Within r2SCAN, TiFe6Si (space group P4/mmm) is found to have a net spin moment of 1.60 μB/atom.
Within r2SCAN, Cu3VSe2S2 (space group Cmm2) is found to have a net spin moment of 0.00 μB/atom.
Within r2SCAN, CsVTeO6 (space group Ima2) is found to have a net spin moment of 0.00 μB/atom.
Within r2SCAN, Ga6PbSi4 (space group R-3c) is found to have a net spin moment of 0.00 μB/atom.
Within r2SCAN, BaHf4Se8 (space group R-3m) is found to have a net spin moment of 0.00 μB/atom.
cadmium selenate (space group Pmn2_1) was studied in r2SCAN, where its net spin moment equals 0.00 μB/atom.
LiRhF4 (space group Cmmm) was studied in r2SCAN, where its net spin moment equals 0.00 μB/atom.
YbCu (space group Cmcm) was studied in r2SCAN, where its net spin moment equals 0.00 μB/atom.
CaCd2I4Br2 (space group Pmmn) was studied in r2SCAN+rVV10, where its net spin moment equals 0.00 μB/atom.
Within r2SCAN+rVV10, Cs2AgPdI5 (space group P4/mmm) is found to have a net spin moment of 0.00 μB/atom.
Within r2SCAN, CsSrHTe (space group P-6m2) is found to have a net spin moment of 0.00 μB/atom.
Within r2SCAN+rVV10, NaSb (space group Cmcm) is found to have a net spin moment of 0.00 μB/atom.
Ga2GeS4 (space group P-3m1) was studied in r2SCAN+rVV10, where its net spin moment equals 0.00 μB/atom.
Within r2SCAN, rubidium tetraperoxotantalate (space group I-42m) is found to have a net spin moment of 0.00 μB/atom.
Li2YCu2As2 (space group R-3m) was studied in PBEsol, where its net spin moment equals 0.00 μB/atom.
Within r2SCAN, SrAlGe (space group P63/mmc) is found to have a net spin moment of 0.00 μB/atom.